DFT results

Mg-Mn-Cu-Ga compound MgMnCu4Ga2 (P4/mmm) by r2SCAN + spin-orbit coupling -> spin magnetization 0.44 T